Simulation summary

r2SCAN gives near-interface C_O plus H in an a-SiO2/a-InGaZnO4 stack (2.5 Å into the amorphous InGaZnO4 from interface 2) (remark: one site in one model; includes a wider rearrangement of the stack; an unsure charge correction; the passivant doesn't stay bonded at the defect; its depth differs with its charge; not checked against measurements) a binding energy relative to interstitial H 6.0 Å into amorphous InGaZnO4, bound positive, Fermi level at the amorphous InGaZnO4 conduction band edge of -0.42 eV.